Crystal  Space group  Case  Functional  Remark  Result
corundum (Al2O3)  -  point defect Ir(i), charge +2, spin 1/2, about Ci symmetry, nucleus: Al with 6 O at 1.81 to 1.99 Å, 3.75 Å from the atom with the most spin, mean of 2 alike  PBEsol on HSE06 geometries  the isotropic part lacks core polarization  a_iso(²⁷Al) 13.4 MHz; b(²⁷Al) = (A_∥ − A_iso)/2 1.45 MHz
non-crystalline InGaZnO4  -  In atom (neighbours O at 2.12, 2.12, 2.13, 2.14 and 2.22 Å; nearest metal Zn at 3.12 Å; 5.06 Å from the defect) at an O vacancy with one H 4.1 Å away (charge 0; as H on metal; the missing O was bonded to 2 In, 1 Ga and 1 Zn; the metals nearest to the vacant site are In at 1.9 Å, In at 2.1 Å, Zn at 2.2 Å, Ga at 3.3 Å and Ga at 3.4 Å)  r2SCAN meta-GGA  a learned potential made the glass; it may ionize in a larger cell; this form is never the stable one in HSE06  integrated s spin density within the atom's PAW sphere 0.004 electrons; p-orbital spin population in the atom's PAW sphere 0.000 electrons; local d spin magnetization in the PAW sphere 0.000 electrons
4H-SiC  -  complex formed by vanadium replacing Si and Ge replacing Si, 4H polytype, charge 0, spin 1/2, on the hexagonal site of Si and the quasi-cubic site of Si, about Cs symmetry, nucleus: Ge with 4 C at 1.95 to 1.97 Å, part of the defect, 3.14 Å from the atom with the most spin  PBEsol on HSE06 geometries  the isotropic part lacks core polarization  ⁷³Ge isotropic HF parameter a -0.47 MHz; uniaxial part (A∥ − A_iso)/2 of the Ge-73 hyperfine tensor 0.19 MHz
Ta(CH3)3(NH2)Cl2 adsorbed on N-terminated ε-TaN(10-11)  -  -  optB88-vdW//rev-vdW-DF2  the same calculation in rev-vdW-DF2 missed its lab check; a bond is so stretched that an adsorbate may be little more than its pieces; a pose with a barely broken bond is lower; some starts fell apart, so it may be short-lived  reaction energy of formation from solid tantalum and the gases CH4, HCl, NH3 and H2 -3.21 eV
SnS-type PbSnSeTe monolayer with an upper Sn–Se sublayer and a lower Pb–Te sublayer  -  after relaxation of an initially polar structure  DFT (PBEsol)  not checked against measurements  a_armchair 4.535 Å; unit-cell length along the zig-zag direction 4.388 Å; vertical centre-to-centre distance between the highest and lowest atoms 3.00 Å; cation off-centering along the armchair direction 0.230 Å; in-plane dipole moment per unit area (2D polarization) 182 pC/m; electrostatic potential offset of the upper vacuum from the lower vacuum -0.285 V
unsupported 6-cation-layer Hf0.5Zr0.5O2 (111) slab cleaved from the monoclinic P21/c phase  -  Hf/Zr alternating plane by plane, clean surfaces, 1 substitutional Sr at Hf sites with 1 O vacancy in a 49 Å² lateral cell, dopants in the surface cation layer  PBEsol on r2SCAN+rVV10 geometries  the same calculation in r2SCAN+rVV10 missed its lab check  E_seg relative to the middle of the film (negative means favorable) -2.007 eV per Sr
the aqueous reaction H2O2 + H6O5Si3 (SMILES O[Si]1(O)O[SiH2]O[SiH2]O1) → Si(OH)2(OOH)(OSiH2OSiH2OH)  -  undissociated molecules at 1 mol/L in pure water, no explicit solvent  ωB97M-V/C-PCM//B3LYP-D4  checked against only a few measurements  G(products) − G(reactants) at 25 °C 35.2 kJ mol⁻¹
MoN  Pnma  Cl migration by the interstitial mechanism, at rest Cl takes a site of N and pushes that atom out, in the fastest direction, along [010], under 1 bar each of HCl and H2, as if the solution stayed dilute and no compound formed  r2SCAN+rVV10 + harmonic transition-state theory on rescaled r2SCAN geometries and vibrations  not checked against measurements; the defect's cell may have distorted, which slightly raises its energy; the small cell strains the interstitial, raising its energy; the small cell strains the saddle, raising its energy; an unconverged hop may be higher; a lower path may have been missed  base-10 logarithm of the permeability in atoms per meter per second at 100 °C -141.3; base-10 logarithm of the permeability in atoms per meter per second at 400 °C -70.9; base-10 logarithm of the permeability in atoms per meter per second at 800 °C -38.1
clean Al(111)  -  ordered monolayer of the carboxylic acid C12H24O3 (R-COOH → RCOO* + ½ H2, R = 11-hydroxyundecyl), grafting density 3.63 molecules/nm², 1 per simulation cell  r2SCAN+rVV10 on rev-vdW-DF2 geometries  not checked against measurements; a thicker slab binds a little more weakly  energy of reaction per attached molecule starting from the unfunctionalised substrate and the gas (negative if downhill) -2.70 eV
(100) face of germanium in the 2×1 reconstruction, with each dimer passivated by one OH and one H and OH confined to one side of the row  -  etch step (*Ge)2(*GeH)Ge(OH) + H2O(g) → (*Ge)(*GeH)Ge(OH)2 + *GeH (H2O breaking the Ge-Ge back bond), at the Ge initially bonded to O at 1.80 Å and to Ge at 2.44, 2.45 and 2.52 Å, breaking its 2.45 Å bond, 1.28 nm² cell  rev-vdW-DF2//r2SCAN+rVV10  r2SCAN+rVV10 missed its lab check on barriers  activation energy E_a with respect to the adsorbed reactant state 1.60 eV; barrier height relative to the separated reactants 0.90 eV; ΔE‡_rev 0.70 eV
diamond (C)  -  point defect N(C), net magnetization 1 μB (q = 0), 0 μB (q = -1)  DD-r2SCAN + one-dimensional multiphonon theory with HSE06 coupling  from an extrapolated curve; such values missed their lab check badly, and real capture can be far faster  direct nonradiative multiphonon electron capture cross section at T = 300 K, initial charge state 0 2.1e-16 cm²
isolated slab with 6 metal-atom layers built from bulk ferroelectric Pca21 ZrO2 in the (111) orientation  -  P ∥ c, 1 OH⁻ (positive face) and 1 H⁺ (negative face) per 46 Å² cell, with 2 Y in place of Zr and 1 missing O, dopants in the +P face's outermost cation layer  PBEsol on r2SCAN+rVV10 geometries  the same calculation in r2SCAN+rVV10 missed its lab check; includes a lasting rearrangement of the host  segregation energy relative to the middle of the film (negative = favorable) -0.948 eV per Y
amorphous oxide of Ga and Zn in the atomic ratio 1:5  -  Ga atom (bonded to 4 O; 2.86 Å from the defect) at interstitial H (charge -1; as H on metal; nearest metals Zn at 1.7 Å, Zn at 1.7 Å, Ga at 2.9 Å, Zn at 3.2 Å and Zn at 3.2 Å)  LAK on r2SCAN geometries  such values missed their lab check; a learned potential made the glass; usually not the lowest form at this charge; the sign means little, as η is near 1  ⁷¹Ga QCC (C_Q) 15.2 MHz
the reaction AlH(CH3)2* → AlH(CH3)* + CH3* on Al/Ir-terminated IrAl(110) precovered with 2.9 PF3 per nm²  -  1.02 nm² cell  rev-vdW-DF2  this method missed its lab check on clean surfaces' barriers; a bond is so stretched that an adsorbate may be little more than its pieces; the layer rearranges into a higher form than its reference, and a lower one may exist  activation energy from the adsorbed reactant 0.42 eV; reverse activation barrier from the separately adsorbed products 0.80 eV
amorphous Si2N2O surface with 1.7 NH2/nm², 3.4 OH/nm² and 3.4 NH/nm²  -  etch step (*N)(*O)2Si(NH2) + HF(g) + HF(g) → (*N)(*O)SiF(NH2) + *OH + HF(g) (HF breaking the Si-O back bond, with a second HF as the proton's relay), Si center, neighbors before reaction O (1.63 Å), O (1.64 Å), N (1.71 Å) and N (1.72 Å), scission of the 1.63 Å bond, 1.18 nm² cell  transition-state theory on RPBE//r2SCAN+rVV10  r2SCAN+rVV10 missed its lab check on barriers; a higher saddle may lie on the way; its edge-sharing tetrahedra may be unusually reactive; one patch of a glass that a learned potential made; one site of one small amorphous model; the surface is metastable, as it has a lower form; this method's largest rise lies between other states  common logarithm of the rate coefficient in s⁻¹ for crossing the barrier from the adsorbed state at 25 °C -10.8; common logarithm of the rate coefficient in s⁻¹ for crossing the barrier from the adsorbed state at 250 °C -0.8; common logarithm of the rate coefficient in s⁻¹ for crossing the barrier from the adsorbed state at 600 °C 4.6
reaction Cu(hfac)(cod)* + H* → Cu(cod)* + Hhfac* on Al-terminated θ-CuAl2(001) precovered with 13.7 H per nm²  -  1.83 nm² cell, Hhfac: hexafluoroacetylacetone (enol), cod: 1,5-cyclooctadiene, hfac: hexafluoroacetylacetonate  harmonic transition-state theory on r2SCAN+rVV10//rev-vdW-DF2  the same calculation in rev-vdW-DF2 missed its lab check on clean surfaces' barriers; the surface itself rearranges; the layer rearranges into a higher form than its reference, and a lower one may exist; an adsorbed state may be short-lived; it may split as it lands; may include a further rebuilding of the surface; only an estimate, as no saddle converged; may be too fast, as any rise to the separated fragments isn't counted  log10 of the forward rate constant in site⁻¹ s⁻¹ at 200 °C and unit coverages -11.6; log10 of the forward rate constant in site⁻¹ s⁻¹ at 300 °C and unit coverages -7.3; log10 of the forward rate constant in site⁻¹ s⁻¹ at 400 °C and unit coverages -4.2
zinc-blende ZnS(110) with mixed molecular and dissociated H2S, one per top Zn, one third as SH and H  -  F atom (in F5W; bonded to W; F-W 1.86 Å; one of 4 alike) of the adsorbed product of the step S-H* + WF6 → S-WF5* + HF, coverage 0.82 × 10¹⁴ cm⁻²  r2SCAN ΔSCF on r2SCAN+rVV10 geometries  not checked against measurements; the surface is metastable, as it has a lower form; the product may have lower forms  initial-state contribution to the fluorine 1s chemical shift from fluorine bonded to tungsten in WF6 vapour -1.64 eV
the reaction AlH2(iPr-amd)* → AlH2* + iPr-amd* on Al-terminated NiAl(100)  -  iPr-amd: N,N'-diisopropylacetamidinate  RPBE//rev-vdW-DF2  this method puts whole depositions too far uphill  Δ_rE for separately adsorbed species -0.84 eV
the reaction CHOH* → CH* + OH* on ScSi(010)  -  -  non-spin-polarized r2SCAN+rVV10//rev-vdW-DF2 in VASP  the same calculation in rev-vdW-DF2 missed its lab check; these minima needn't be the lowest  E_a,fwd (from the adjacent pre-TS minimum) 0.125 eV; reverse activation barrier from the local minimum immediately after the transition state 2.134 eV
Rh(EtCp)(cod) adsorbed on Rh(211) precovered with 1.1 (EtCp) per nm²  -  1.78 nm² cell, cod: 1,5-cyclooctadiene  r2SCAN+rVV10//rev-vdW-DF2  the same calculation in rev-vdW-DF2 missed its lab check on clean surfaces; an adsorbate's ring lies on the surface, and has nearly left its metal; an adsorbed state may be short-lived; the slab's lower magnetic state isn't used  coverage-induced change in adsorption energy from the clean surface (positive if weaker) 0.77 eV
cubic Zn4SeS3  P-43m  point defect Al(Zn), atomically ordered alloy  HSE06 hybrid DFT  -  shortest Al–S separation, defect charge +1 2.28 Å; off-center displacement of Al (charge state +1) 0.01 Å
amorphous oxide of In and Zn in the atomic ratio 5:1  -  In atom (bonded to 5 O; to 7 O without the defect; 2.49 Å from the defect) at an O vacancy with one H 3.4 Å away (charge -1; as H on metal; the missing O was bonded to 3 In and 1 Zn; the metals nearest to the vacant site are In at 1.7 Å, In at 2.0 Å, In at 2.4 Å, In at 2.5 Å and Zn at 3.7 Å)  r2SCAN meta-GGA  not checked against measurements; a learned potential made the glass; the structure isn't a minimum in HSE06; it may ionize in a larger cell; metals trap two of the electrons, and in HSE06 such forms are almost never as stable as charge +1; without the cell's charged background, about 0.2 eV higher per unit of positive charge; with the core hole its sign may differ  initial-state contribution to the In 1s binding energy shift from the average over In atoms in the defect-free film 0.35 eV; defect-induced initial-state shift in the In 1s binding energy of the same atom 0.10 eV
the aqueous conversion of [Ca(HSO4)(H2O)7]⁺ (square antiprismatic, singlet, ligand bound by 1 sulfuryl O, protonated at sulfuryl O) to [Ca(HSO4)(H2O)6]⁺ (dodecahedral, singlet, ligand bound by 2 sulfuryl O, protonated at sulfuryl O)  -  balanced by liquid water; ligand, in any protonation state: sulfate  r2SCAN-D4/SMD//B3LYP-D4 with no outer waters  not checked against measurements  standard free energy change ΔG° at 25 °C 3.3 kJ mol⁻¹
aqueous-phase reaction of OH⁻ with SiF3-SiH2SiH3 (Si cluster model) that breaks the Si-Si bond  -  3 additional explicit water molecules, 1 M etchant, associative mechanism  ωB97M-V/SMD//B3LYP-D4  this method missed its lab check; no saddle was found, so a constrained structure stands in for it  relative electronic energy of TS1 (Si–O bond forming, separated reactants = 0) -24.0 kJ mol⁻¹
A-type La2O3  -  H(i)–Al(La), charge 0, spin 1/2, about C1 symmetry, nucleus: Al with 4 O at 1.79 to 1.80 Å, part of the defect, 4.08 Å from the atom with the most spin  HSE06 hybrid DFT  this charge is never the stable one; the cell is far too small for this state; the isotropic part lacks core polarization  smallest-magnitude principal value of the ²⁷Al hyperfine tensor 11.9 MHz; intermediate-magnitude principal value of the ²⁷Al hyperfine tensor 12.2 MHz; principal ²⁷Al hyperfine coupling of largest magnitude 12.8 MHz
ligand redistribution SnCl2(g) + SiF4(g) → SnClF(g) + SiClF3(g)  -  -  PBE0-D3(BJ)//ωB97X-D3(BJ)  not checked against measurements  molar reaction enthalpy Δ_rH at T = 298 K 76.3 kJ mol⁻¹
orthorhombic YF3  Pnma  point defect H(F), Wyckoff site 8d, coordinated by 3 Y and 8 F at an average distance of 2.55 Å, chemical potentials fixed at their pure-element values  r2SCAN with HSE06 band edges  not checked against measurements  defect formation energy with E_F halfway between the VBM and CBM 5.27 eV; thermodynamically stable charge state at E_F = E_VBM + E_g/2 0.00 e
MgAl2O4 spinel  Fd-3m  Si on O's site  r2SCAN meta-GGA  the spin is unsure  unpaired electron number in the q = -2 state 0.0
m-HfO2  -  V(O)–Al(Hf), oxygen site having 3 hafnium neighbours, mean distance 2.08 Å, excess of spin-up over spin-down worth 1 μB at charge +2 and 0 μB at charge +1, charge +1 relaxed to a metastable form  HISS  from an extrapolated curve; such values missed their lab check  E(q = +2, R_eq of q = +1) − E(q = +2, R_eq of q = +2) 1.68 eV; Huang–Rhys factor S for relaxation in charge state +2 from the geometry of charge state +1 67
amorphous In-Ga-Zn oxide (In:Ga:Zn = 2:1:2)  -  O atom (bonded to 1 In, 1 Ga and 2 Zn; 2.52 Å from the defect) at interstitial H (charge -1; as H on metal; nearest metals Ga at 1.6 Å, Ga at 1.9 Å, Zn at 3.1 Å, In at 3.1 Å and Ga at 3.4 Å)  LAK on r2SCAN geometries  such values missed their lab check; a learned potential made the glass; usually not the lowest form at this charge; includes a lasting rearrangement of the glass  nuclear quadrupole coupling constant C_Q of ¹⁷O 3.93 MHz
unpassivated MgO(100) surface  -  ligand transfer O* + SOBr2 → O-SOBr* + Br*, which hands Br to a top Mg atom (originally bonded to 5 O), cell area 1.41 nm²  rev-vdW-DF2//r2SCAN+rVV10  not checked against measurements  energy of adsorption before the reaction step (negative if bound) -1.45 eV
hexagonal Ti  P6_3/mmc  Ir interstitial migration  r2SCAN meta-GGA  not checked against measurements  formation energy of the highest transition state for Ir migration, referenced to bulk Ir 0.50 eV